Computed values

Task: estimate the PBE result for a 2D sheet of SnGeSe4.
Answer: ionization potential 5.81 eV

Q: What does PET-OMAD-S (machine-learned potential) give for tantalum niobium carbide (TaNb4C5) [P-6m2, #187]?
A: The volume is 11.3 Å³/atom.

Task: estimate the PBE result for GaAl2PAs2 [I-4m2, #119].
Answer: lattice constant a 4.005 Å, lattice constant c 16.95 Å, density 3.719 g/cm³ and mean distance to the nearest neighbour 2.440 Å

Task: estimate the r2SCAN result for ilmenite-type manganese metastannate ([11-20]–[0001] shear strain: +2.25%) (remark: not the ground state).
Answer: magnetic moment 1.00 μB/atom

Task: estimate the rigid-ion Morse (force field) result for SnSi2O6 [C2/c, #15] (biaxially strained by +1% in the (100) plane).
Answer: energy relative to the unstrained cell 2.065 meV/atom and mean in-plane stress, positive in tension 2.691 GPa

Q: What does LDA give for indium gallium aluminum nitride (InGaAlN3) [Cc, #9] (remark: doubtful: it includes the strain energy of another functional's geometry)?
A: The energy relative to the Cm order with 71% unlike pairs is -0.536 meV/atom.

Q: What does r2SCAN give for NaBaNbBiO6 [F-43m, #216] (at 4 GPa)?
A: The density of states within about 0.2 eV of the Fermi level is 0.166 states/eV per atom.

Task: estimate the PBE result for monoclinic ZrO2 [P21/c] (+1.5% biaxial strain in the (001) plane) (remark: doubtful).
Answer: hole mass (harmonic mean over directions) 2.400 m_e

Q: What does LDA give for zinc molybdenum sulfide (ZnMoS) [Pnma, #62] (using the ZnBiS cell parameters)?
A: The density of states within about 0.4 eV of the Fermi level is 0.500 states/eV per atom.

Q: What does PBEsol give for TaMn3Zn4 intermetallic [Cmmm, #65]?
A: The volume is 13.5 Å³/atom.

Q: What does PBEsol give for SnGeN2 [Ima2]?
A: The computed band gap is 0.59 eV.

Task: estimate the PET-OMAD-S (machine-learned potential) result for In4Te2SeS [Fmm2, #42] (at 2 GPa).
Answer: volume 26.4 Å³/atom

Q: What does PBE give for lithium niobium oxide (Li4NbO4) [I4/m, #87]?
A: The volume is 11.0 Å³/atom.

Q: What does PBEsol give for a 2D sheet of Sb2SeTe2 (isotropic in-plane strain of +3%)?
A: The mean distance to the nearest neighbour is 2.962 Å, the height between the outermost atoms is 7.005 Å, the shortest distance from Sb to its first shell of neighbours is 2.832 Å and the longest distance from Sb to its first shell of neighbours is 3.157 Å.

Q: What does PET-OMat-S (machine-learned potential) give for In2GaPSb2 [P3m1, #156] (remark: without LO-TO splitting)?
A: The highest zone-center phonon is 288 cm-1.

Task: estimate the CHGNet 0.3.0 (machine-learned potential) result for SnGe2SiO8 [P-1, #2] (biaxially strained by +2% in the (001) plane).
Answer: volume 10.2 Å³/atom

Task: estimate the LDA result for Al2AsSb [P-4m2, #115] (-3% strain along [100], no Poisson relaxation).
Answer: electron effective mass 0.19 m_e

Q: What does PBEsol give for hafnium cobalt nickel germanide (HfCo5NiGe6) [Cmm2, #35] (+2.25% strain along [100], no Poisson relaxation)?
A: The mean distance to the nearest neighbour is 2.432 Å, the shortest distance from Ge to its first shell of neighbours is 2.400 Å and the longest distance from Ge to its first shell of neighbours is 2.648 Å.

Task: estimate the MACE-MPA-0 (machine-learned potential) result for V3Mn3Sn2 intermetallic [Pm, #6].
Answer: formation energy -0.02 eV/atom

Task: estimate the HSE06@PBE result for a 2D sheet of TeI (tellurium monoiodide).
Answer: computed smallest direct gap 1.510 eV

Q: What does rev-vdW-DF2 give for magnesium copper oxide (MgCuO2) [P4mm, #99] (remark: doubtful)?
A: The lattice constant c is 10.33 Å.

Q: What does PBE+U give for BaSc2TiO6 [R32]?
A: The electron effective mass is 1.08 m_e.

Q: What does PET-OMat-S (machine-learned potential) give for indium gallium aluminum phosphide (In2GaAl2P5) [Cm, #8] (biaxially strained by -1% in the (010) plane)?
A: The volume is 22.6 Å³/atom.

Q: What does SevenNet-l3i5 (machine-learned potential) give for indium gallium aluminum oxide (InGa2AlO6) [Cm, #8] (biaxially strained by +1.5% in the (100) plane)?
A: The volume is 11.7 Å³/atom.

Q: What does PET-OMat-S (machine-learned potential) give for magnesium zinc fluoride (MgZnF4) [P-421m, #113] (biaxially strained by +2% in the (001) plane)?
A: The volume is 12.1 Å³/atom.

Task: estimate the HSE03 result for Li3TaSe2Te2 [Cmm2, #35].
Answer: computed smallest direct gap 2.908 eV

Task: estimate the PET-OMat-S (machine-learned potential) result for Cu6Zn intermetallic [R-3m, #166] (biaxially strained by -1.5% in the (0001) plane).
Answer: energy relative to the unstrained cell 4.252 meV/atom and mean in-plane stress, positive in tension -3.905 GPa

Q: What does WC give for RhCuAl6 intermetallic [P-6m2, #187] (at 2.5 GPa)?
A: The density of states within about 0.2 eV of the Fermi level is 0.344 states/eV per atom.

Task: estimate the PET-OMat-S (machine-learned potential) result for CuAl4 intermetallic [I4/mmm, #139].
Answer: volume 15.2 Å³/atom

Q: What does GFN1-xTB (tight binding) give for indium gallium aluminum nitride (In2GaAlN4) [Pm, #6]?
A: The volume is 14.7 Å³/atom.

Task: estimate the LDA result for a 2D sheet of MgZnPI (+2% in-plane uniaxial strain perpendicular to the shortest lattice vector).
Answer: energy relative to the unstrained cell 2.472 meV/atom and uniaxial stress, positive in tension 1.183 N/m

Task: estimate the PBEsol result for In2BN2As [Imm2, #44].
Answer: density of states within about 0.2 eV of the Fermi level 0.025 states/eV per atom